DFT results

Mg3Fe4Pd6ZnAl6 in P4/mmm was studied in r2SCAN meta-GGA, where its net magnetic moment equals 0.00 μB per atom.

Within r2SCAN meta-GGA, the (01-12) surface of NiZnP2 in P-3m1 (no spin) is found to have a surface energy of 0.68 J/m².

Within r2SCAN meta-GGA, Ti3VMn2C in #227 is found to have a shear modulus of 84 GPa and a Young's modulus of 207 GPa.

LaCdAsO in #129 was studied in r2SCAN+rVV10, where its bulk modulus equals 73 GPa.